| crystal | space group | system | functional | remark | result |
|---|---|---|---|---|---|
| LiCrBr4 | P2/c, No. 13 | temperature: 300 | Boltzmann equation in r2SCAN+rVV10 | without scattering by spins | mean phonon thermal conductivity κ_ph at 300 K calculated using r2SCAN with van der Waals corrections 2.15 W/m-K; lowest principal lattice thermal conductivity at 300 K from the phonon Boltzmann equation with r2SCAN force constants 0.71 W/m-K; max/min LTC anisotropy at 300 K (DFT-r2SCAN + BTE) 5.13 |
| HgZn2Te3 | Imm2 | temperature: 300 | Boltzmann equation in r2SCAN+rVV10 | - | mean phonon thermal conductivity κ_ph at 300 K calculated using r2SCAN with van der Waals corrections 2.12 W/m-K; lowest principal lattice thermal conductivity at 300 K from the phonon Boltzmann equation with r2SCAN force constants 1.83 W/m-K; max/min LTC anisotropy at 300 K (DFT-r2SCAN + BTE) 1.40; average frequency-normalised phonon linewidth at 300 K (Boltzmann transport, r2SCAN) 2.41 %; relative coherence contribution to the lattice thermal conductivity at 300 K (BTE, r2SCAN) 3.50 % |
| CaB2C6 | P6/mmm, No. 191 | temperature: 300 | Boltzmann equation in r2SCAN+rVV10 | without scattering by electrons; metallic, and in good metals electrons carry most of the heat; the lattice part leaves out scattering by electrons, so may be too high | mean phonon thermal conductivity κ_ph at 300 K calculated using r2SCAN with van der Waals corrections 76.56 W/m-K; lowest principal lattice thermal conductivity at 300 K from the phonon Boltzmann equation with r2SCAN force constants 18.50 W/m-K; max/min LTC anisotropy at 300 K (DFT-r2SCAN + BTE) 5.71 |
| CuIn2AsTe2 | I-4m2, No. 119 | temperature: 300 | Boltzmann equation in r2SCAN+rVV10 | - | mean phonon thermal conductivity κ_ph at 300 K calculated using r2SCAN with van der Waals corrections 8.7 W/m-K; lowest principal lattice thermal conductivity at 300 K from the phonon Boltzmann equation with r2SCAN force constants 6.62 W/m-K; max/min LTC anisotropy at 300 K (DFT-r2SCAN + BTE) 1.47; average frequency-normalised phonon linewidth at 300 K (Boltzmann transport, r2SCAN) 1.38 %; relative coherence contribution to the lattice thermal conductivity at 300 K (BTE, r2SCAN) 0.89 % |
| Al2SiTe | Pna21, No. 33 | temperature: 300 | Boltzmann equation in r2SCAN+rVV10 | - | mean phonon thermal conductivity κ_ph at 300 K calculated using r2SCAN with van der Waals corrections 12.1 W/m-K; lowest principal lattice thermal conductivity at 300 K from the phonon Boltzmann equation with r2SCAN force constants 11.16 W/m-K; max/min LTC anisotropy at 300 K (DFT-r2SCAN + BTE) 1.15; average frequency-normalised phonon linewidth at 300 K (Boltzmann transport, r2SCAN) 0.75 %; relative coherence contribution to the lattice thermal conductivity at 300 K (BTE, r2SCAN) 0.74 % |
| Y5BiP4 | I4/m, No. 87 | temperature: 300 | Boltzmann equation in r2SCAN+rVV10 | without scattering by electrons; metallic, and in good metals electrons carry most of the heat; the lattice part leaves out scattering by electrons, so may be too high | mean phonon thermal conductivity κ_ph at 300 K calculated using r2SCAN with van der Waals corrections 7.81 W/m-K; lowest principal lattice thermal conductivity at 300 K from the phonon Boltzmann equation with r2SCAN force constants 6.30 W/m-K; max/min LTC anisotropy at 300 K (DFT-r2SCAN + BTE) 1.72 |
| CuPt2Se4 | Fd-3m, No. 227 | temperature: 300 | Boltzmann equation in r2SCAN+rVV10 | without scattering by electrons; metallic, and in good metals electrons carry most of the heat; the lattice part leaves out scattering by electrons, so may be too high | mean phonon thermal conductivity κ_ph at 300 K calculated using r2SCAN with van der Waals corrections 7.19 W/m-K; lowest principal lattice thermal conductivity at 300 K from the phonon Boltzmann equation with r2SCAN force constants 7.19 W/m-K; max/min LTC anisotropy at 300 K (DFT-r2SCAN + BTE) 1.00 |
| Cs2Ag2ZrSe4 | P42/mcm, No. 132 | temperature: 300 | Boltzmann equation in r2SCAN+rVV10 | - | mean phonon thermal conductivity κ_ph at 300 K calculated using r2SCAN with van der Waals corrections 0.814 W/m-K; lowest principal lattice thermal conductivity at 300 K from the phonon Boltzmann equation with r2SCAN force constants 0.58 W/m-K; max/min LTC anisotropy at 300 K (DFT-r2SCAN + BTE) 1.61; average frequency-normalised phonon linewidth at 300 K (Boltzmann transport, r2SCAN) 3.88 %; relative coherence contribution to the lattice thermal conductivity at 300 K (BTE, r2SCAN) 11.00 % |
| HgIn4Te3 | I-42m | temperature: 300 | Boltzmann equation in r2SCAN+rVV10 | without scattering by electrons; metallic, and in good metals electrons carry most of the heat; the lattice part leaves out scattering by electrons, so may be too high | mean phonon thermal conductivity κ_ph at 300 K calculated using r2SCAN with van der Waals corrections 0.39 W/m-K; lowest principal lattice thermal conductivity at 300 K from the phonon Boltzmann equation with r2SCAN force constants 0.35 W/m-K; max/min LTC anisotropy at 300 K (DFT-r2SCAN + BTE) 1.18 |
| Cu2CdGeTe4 | I-42m, No. 121 | temperature: 300 | Boltzmann equation in r2SCAN+rVV10 | - | mean phonon thermal conductivity κ_ph at 300 K calculated using r2SCAN with van der Waals corrections 5.14 W/m-K; lowest principal lattice thermal conductivity at 300 K from the phonon Boltzmann equation with r2SCAN force constants 4.37 W/m-K; max/min LTC anisotropy at 300 K (DFT-r2SCAN + BTE) 1.27; average frequency-normalised phonon linewidth at 300 K (Boltzmann transport, r2SCAN) 1.67 %; relative coherence contribution to the lattice thermal conductivity at 300 K (BTE, r2SCAN) 1.62 % |
| AgCuZnSiTe4 | I-4, No. 82 | temperature: 300 | Boltzmann equation in r2SCAN+rVV10 | - | mean phonon thermal conductivity κ_ph at 300 K calculated using r2SCAN with van der Waals corrections 3.3 W/m-K; lowest principal lattice thermal conductivity at 300 K from the phonon Boltzmann equation with r2SCAN force constants 3.09 W/m-K; max/min LTC anisotropy at 300 K (DFT-r2SCAN + BTE) 1.10; average frequency-normalised phonon linewidth at 300 K (Boltzmann transport, r2SCAN) 1.80 %; relative coherence contribution to the lattice thermal conductivity at 300 K (BTE, r2SCAN) 3.00 % |
| ZnBe2Te3 | Imm2, No. 44 | temperature: 300 | Boltzmann equation in r2SCAN+rVV10 | - | mean phonon thermal conductivity κ_ph at 300 K calculated using r2SCAN with van der Waals corrections 21.12 W/m-K; lowest principal lattice thermal conductivity at 300 K from the phonon Boltzmann equation with r2SCAN force constants 18.83 W/m-K; max/min LTC anisotropy at 300 K (DFT-r2SCAN + BTE) 1.32; average frequency-normalised phonon linewidth at 300 K (Boltzmann transport, r2SCAN) 0.51 %; relative coherence contribution to the lattice thermal conductivity at 300 K (BTE, r2SCAN) 0.29 % |